| Formula | System | Theory | Remark | Charge-state transition level (+/-) under the CBM [eV] |
|---|---|---|---|---|
| substitutional F at the O site in amorphous InGaZnO4 | O site with Ga–O = 1.89 Å, Zn–O = 2.07, 2.15 Å and In–O = 2.13 Å before defect formation | DFT-r2SCAN | a learned potential made the glass; not checked against measurements; one site in one model; in a larger cell the conduction band may take its electrons; includes a lasting rearrangement of the glass | -0.79 |